{"formula": "a single Ge adatom on bare α-quartz SiO2(0001), closed by siloxane bridges", "xc": "transition-state theory on r2SCAN+rVV10", "remark": "this method missed its lab check on barriers; the search for paths was incomplete; a saddle lies slightly off the traced path", "rate per path of hopping in the easiest direction (25 °C) [s⁻¹]": 2.5e+09, "rate per path of hopping in the easiest direction (100 °C) [s⁻¹]": 1e+10, "rate per path of hopping in the easiest direction (250 °C) [s⁻¹]": 5e+10, "rate per path of hopping in the easiest direction (400 °C) [s⁻¹]": 1.2e+11}
{"formula": "zinc-blende ZnS", "sg": "No. 216", "case": "Zn-site Zr", "xc": "r2SCAN with HSE06 band edges", "highest stable charge [e]": 2, "lowest stable charge [e]": 0.00}
{"formula": "wurtzite aluminum nitride", "case": "Al-site Fe, overall spin moment 5 μB when the defect charge is 0, 4 μB when it is -1", "xc": "HSE06 + one-dimensional multiphonon theory", "remark": "other routes probably dominate; such values missed their lab check badly, and real capture can be far faster", "direct multiphonon capture cross-section at 300 K (electron capture at charge 0) [cm²]": 5.6e-24, "direct multiphonon capture cross-section at 150 K (electron capture at charge 0) [cm²]": 5.8e-24, "direct multiphonon capture cross-section at 450 K (electron capture at charge 0) [cm²]": 9.4e-24, "direct multiphonon capture coefficient at 300 K (electron capture at charge 0) [cm³/s]": 1.2e-16, "activation energy of the capture cross-section near 300 K (electron capture at charge 0) [eV]": 0.02}
{"formula": "Al3Ni", "sg": "No. 62", "case": "off-center substitutional C at the Al site, Al 8d site", "xc": "LAK + defect scattering theory", "remark": "not checked against measurements; another form has nearly the same energy", "residual resistivity in the dilute limit (averaged over directions) [μΩ cm per at.%]": 34.6}
{"formula": "diamond-cubic Ge", "sg": "Fd-3m", "case": "C on Ge's site next to Ga on Ge's site, at the measured lattice, charge -1, C3v symmetry", "xc": "DFT-PBEsol", "mean distance from C to 3 Ge neighbours (for the defect's C, 64-site cell, one k-point) [Å]": 2.077}
{"formula": "gaseous VO2Cl", "case": "name: chlorodioxovanadium", "xc": "binary-encounter-Bethe (BEB) theory on G0W0 levels//ωB97X-D3(BJ)", "remark": "not checked against measurements", "electron-impact ionization rate coefficient (Maxwellian electrons, kT = 2 eV) [m³/s]": 1.1e-16, "electron-impact ionization rate coefficient (Maxwellian electrons, kT = 3 eV) [m³/s]": 1.2e-15, "electron-impact ionization rate coefficient (Maxwellian electrons, kT = 5 eV) [m³/s]": 9.9e-15, "electron-impact ionization rate coefficient (Maxwellian electrons, kT = 10 eV) [m³/s]": 5.8e-14}
{"formula": "polar orthorhombic (Pca21) ZrO2 with Ga on 6.25% of the cation sites and compensating vacancies on 1.56% of the O sites", "case": "uniform cation-plane-crossing switching path through Pbcm (oxygen crosses), (001) film, ε_biax = +3%, one quasirandom Zr30Ga2O63 cell", "xc": "DFT (LDA)", "remark": "not checked against measurements; the polar phase is strongly distorted", "switching barrier [meV per formula unit]": 139.9, "energy of the reversed state relative to the start, with the dopants left in place [meV per formula unit]": 7.3, "spontaneous polarization (half the charge switched along c) [μC/cm²]": 73.4}
{"formula": "Pca2₁ Hf0.5Zr0.5O2:N (3.12% anion-site substitution, 1.56% of O sites vacant for charge compensation)", "case": "film orientation (111), biaxial strain -2%, alloy model: one Hf16Zr16O61N2 SQS, domain state: single, tensor axes: 1 = long axis, 3 = P direction from the fluorite reference", "xc": "DFT-PBEsol", "remark": "not checked against measurements", "elastic constant C11 [GPa]": 413, "elastic constant C22 [GPa]": 397, "elastic constant C33 [GPa]": 396, "elastic constant C23 [GPa]": 143, "elastic constant C13 [GPa]": 140, "elastic constant C12 [GPa]": 177}
{"formula": "Ti(HN(CH3)2)(N(CH3)2)Cp(NH) adsorbed on N/Ti-terminated TiN(100)", "xc": "r2SCAN+rVV10//rev-vdW-DF2", "remark": "the same calculation in rev-vdW-DF2 missed its lab check; some starts fell apart, so it may be short-lived", "formation energy (against Ti(s), CH4(g), NH3(g) and H2(g)) [eV]": 6.52}
{"formula": "gas-phase protolysis SiH(N(CH3)2)3 + HI → SiI(N(CH3)2)3 + H2", "xc": "PW6B95-D3(BJ)//ωB97X-D3(BJ)", "remark": "the same calculation in ωB97M-V missed its lab check on activation energies; a far lower saddle may exist", "activation enthalpy at 298 K (from separated reactants, singlet path) [kJ/mol]": 95.4}
{"formula": "Mo diffusion along the Rh Σ5(001) twist GB (fcc)", "xc": "RPBE", "remark": "the same calculation in r2SCAN missed its lab check", "segregation energy from its most stable site in bulk Rh (negative if bound) [eV]": -0.15}
{"formula": "two-step thermal ALD of Cu on Cu(111), with a [CuI]3 dose followed by an O2 dose", "case": "doses: 10 Pa for 2 s then 100 Pa for 10 s, with 5 s purges", "xc": "a mean-field microkinetic model on optB88-vdW//rev-vdW-DF2 (worse than guessing on published processes)", "remark": "this model missed its lab check; the growth of metal is probably false, as such processes give oxides; growth may be false or begin too cold, as the functionals may put it too far downhill; saturation is unsure, as dense layers rebuild the surface; unlimited, CVD-like growth from an endless supply of gas, with solid Cu2O favoured", "net Cu growth per cycle (400 °C) [atoms/nm²]": 0.67}